Simulation summary

| Compound | Case | Method | Remark | Result |
|---|---|---|---|---|
| reaction HfH(cyclo[CCHCHCHCH])* → Hf(cyclo[CCHCHCHCH])* + H* on Hf/N-terminated HfN(100) | - | rev-vdW-DF2 | this method missed its lab check | reaction barrier measured from the adsorbed reactant 1.33 eV |
| reaction Co(iPr-amd)2* → Co(iPr-amd)* + iPr-amd* on Si-terminated CoSi2(111) precovered with 4.0 CH3 per nm² | 1.49 nm² cell, iPr-amd: N,N'-diisopropylacetamidinate | rev-vdW-DF2 | this method missed its lab check on clean surfaces' barriers; the surface itself rearranges; the program warned about an electronic state; a lower path may have been missed; DFT didn't follow the whole path | reaction barrier measured from the adsorbed reactant 1.68 eV; TS energy vs. gas-phase reactant 0.37 eV |
| elementary step HCOOH* ⟶ HCOO* + H* on a Ru(0001) surface precovered with 2,4-dimethylpentadienyl (C7H11) at 1.3 nm⁻² | 1.59 nm² cell, dmpd: 2,4-dimethylpentadienyl | optB88-vdW//rev-vdW-DF2 | the same calculation in rev-vdW-DF2 missed its lab check on clean surfaces' barriers | reaction barrier measured from the adsorbed reactant 0.20 eV; activation energy of the reverse reaction from the separately adsorbed products 1.28 eV |
| the reaction SiH3CH3* → CH3* + SiH3* on Ni/Si-terminated NiSi(111) precovered with 1.3 iPr-amd per nm² | 1.54 nm² cell, iPr-amd: N,N'-diisopropylacetamidinate | optB88-vdW//rev-vdW-DF2 | the same calculation in rev-vdW-DF2 missed its lab check on clean surfaces' barriers; an adsorbed state may be short-lived; only an estimate, as no saddle converged | reaction barrier measured from the adsorbed reactant 1.44 eV |
| the reaction Ir(EtCp)(cod)* → Ir(EtCp)* + cod* on Ir(111) precovered with 5.6 CO per nm² | 1.61 nm² cell, cod: 1,5-cyclooctadiene | optB88-vdW//rev-vdW-DF2 | the same calculation in rev-vdW-DF2 missed its lab check on clean surfaces' barriers; the barrier may be too high, as the path starts above the reactants' lowest state; DFT didn't follow the whole path | reaction barrier measured from the adsorbed reactant 2.31 eV; TS energy vs. gas-phase reactant 0.65 eV |
| CH₃NC* → CH₂NC* + H* on Al/Ru-terminated RuAl(110) | - | rev-vdW-DF2 | this method missed its lab check | reaction barrier measured from the adsorbed reactant 0.94 eV |
| reaction Mo((CH3)3CN)2(N(CH3)2)2* → Mo((CH3)3CN)2(N(CH3)2)* + N(CH3)2* on Si-terminated tetragonal MoSi2(112) precovered with 4.8 H per nm² | 1.65 nm² surface supercell | rev-vdW-DF2 | this method missed its lab check on clean surfaces' barriers | reaction barrier measured from the adsorbed reactant 0.32 eV; TS energy vs. gas-phase reactant -2.54 eV; ΔΔE_TS (covered − clean, each vs. gas phase) 0.24 eV |
| dissociation of adsorbed CH₃N(CH₃)CH₂CH into CH₃N(CH₃)CHCH* and H* on Al-terminated NiAl(100) | - | RPBE//rev-vdW-DF2 | - | reaction barrier measured from the adsorbed reactant 0.96 eV |
| the reaction Si2H6* → SiH3SiH2* + H* on Si-terminated TaSi2(10-12) precovered with 6.5 I per nm² | 1.53 nm² cell | optB88-vdW//rev-vdW-DF2 | the same calculation in rev-vdW-DF2 missed its lab check on clean surfaces' barriers; the surface itself rearranges; an adsorbed state may be short-lived; the layer rearranges into a higher form than its reference, and a lower one may exist; the search may have missed a lower arrangement of the layer | reaction barrier measured from the adsorbed reactant 1.37 eV; activation energy of the reverse reaction from the separately adsorbed products 0.38 eV |
| SiHCl₂* dissociation to SiHCl* + Cl* at the (100) surface of rhodium | - | RPBE//rev-vdW-DF2 | further bonds break past the saddle | reaction barrier measured from the adsorbed reactant 0.03 eV |
| reaction Ti(CH3CH(CH3)O)4* → Ti(CH3CH(CH3)O)3(CH3C(CH3)O)* + H* on Si-terminated C54-TiSi2(111) precovered with 8.8 Si per nm² | 1.82 nm² surface supercell | r2SCAN+rVV10//rev-vdW-DF2 | the same calculation in rev-vdW-DF2 missed its lab check on clean surfaces' barriers; the barrier may be too high, as the path starts above the reactants' lowest state; the search may have missed a lower arrangement of the layer | reaction barrier measured from the adsorbed reactant 1.69 eV; TS energy vs. gas-phase reactant -0.20 eV |
| the reaction N2H4* → 2 NH2* on Mo(321) precovered with 3.0 (CH3)3CN per nm² | 1.67 nm² cell | optB88-vdW//rev-vdW-DF2 | the same calculation in rev-vdW-DF2 missed its lab check on clean surfaces' barriers; the layer has a lower arrangement that the search missed; the layer rearranges into a higher form than its reference, and a lower one may exist; the search may have missed a lower arrangement of the layer | reaction barrier measured from the adsorbed reactant 0.16 eV; activation energy of the reverse reaction from the separately adsorbed products 3.51 eV |
| reaction Al(hfac)(CH3)* → Al(hfac)* + CH3* on Al/Cu-terminated θ-CuAl2(101) | hfac: hexafluoroacetylacetonate | rev-vdW-DF2 | this method missed its lab check | reaction barrier measured from the adsorbed reactant 0.89 eV |
| TaF₄–F bond-breaking step TaF₅* → TaF₄* + F* on Al-terminated Al₃Ta(110) with 3.6 CH₃CH(CH₂)CH₃ nm⁻² preadsorbed | 1.4 nm² surface supercell | r2SCAN+rVV10//rev-vdW-DF2 | the same calculation in rev-vdW-DF2 missed its lab check on clean surfaces' barriers; the layer rearranges into a higher form than its reference, and a lower one may exist; an adsorbed state may be short-lived | reaction barrier measured from the adsorbed reactant 0.11 eV |
| dissociation of adsorbed Al(CH₃CH(CH₂)CH₃)Cl into adsorbed Al(CH₃CH(CH₂)CH₃) and an adsorbed Cl atom on Al-terminated D023-ZrAl₃(110) | - | RPBE//rev-vdW-DF2 | - | reaction barrier measured from the adsorbed reactant 0.12 eV |
| dissociation of adsorbed Al(CH₃)Cl₂ into Al(CH₃)Cl* and Cl* on Al-terminated Ni₂Al₃(101̄1) | - | optB88-vdW//rev-vdW-DF2 | the same calculation in rev-vdW-DF2 missed its lab check | reaction barrier measured from the adsorbed reactant 0.38 eV; TS energy vs. gas-phase reactant -2.07 eV |
| Al(CH₃)₃* ⟶ Al(CH₃)₂* + CH₃* on Al/Sc-terminated Al₃Sc(111) with an Br areal density of 7.7 atoms per nm² | 1.16 nm² surface supercell | optB88-vdW//rev-vdW-DF2 | the same calculation in rev-vdW-DF2 missed its lab check on clean surfaces' barriers | reaction barrier measured from the adsorbed reactant 1.81 eV; TS energy vs. gas-phase reactant 1.21 eV |
| Co(CH₂CHCH₂)(CO)₃* ⟶ Co(CO)₃* + CH₂CHCH₂* on Co/Si-terminated CoSi(100) with a CH₃ areal density of 5.1 per nm² | 1.56 nm² surface supercell | RPBE//rev-vdW-DF2 | the barrier may be too high, as the path starts above the reactants' lowest state; the reactant is unbound in this method, so this means little | reaction barrier measured from the adsorbed reactant 1.89 eV |
| the reaction SiH3CH3* → CH3* + SiH3* on Si-terminated NiSi2(111) precovered with 1.7 PF3 per nm² | 1.15 nm² cell | RPBE//rev-vdW-DF2 | the reactant is unbound in this method, so this means little | reaction barrier measured from the adsorbed reactant 1.89 eV |
| cleavage of AlH(CH₃)₂I* into Al(CH₃)₂I* and H* on Al/Cu-terminated η2-CuAl(001) (setting with b shortest and a longest) | - | optB88-vdW//rev-vdW-DF2 | the same calculation in rev-vdW-DF2 missed its lab check; the barrier may be too low, as DFT didn't follow the whole path | reaction barrier measured from the adsorbed reactant 0.98 eV |
| the reaction SiBrCH3* → CH3* + SiBr* on Si-terminated Mo5Si3(110) | - | r2SCAN+rVV10//rev-vdW-DF2 | the same calculation in rev-vdW-DF2 missed its lab check | reaction barrier measured from the adsorbed reactant 1.67 eV |